RbB2F7 (C2) was studied in r2SCAN0, where its net magnetization equals 0.00 μB/atom.